| crystal | symmetry | theory | remark | result |
|---|---|---|---|---|
| BaIn2O4 | P21/c | r²SCAN+rVV10 with independent particles and HSE06's gap, where absorption reaches 1 per μm | 0.46 eV above the gap | E(α = 1 μm⁻¹) 3.20 eV |
| hexagonal Sm₃AgSiSe₃S₄ | P6₃ | r²SCAN | - | bulk modulus 68 GPa |
| BaPd | P63/mmc | r²SCAN | - | G 15 GPa; Young's modulus (Y) 39 GPa |
| tetragonal NaLiCa₄Sb₂O₂ | P4̄m2 | r²SCAN+rVV10 | - | formation energy from the elements -1.85 eV atom⁻¹ |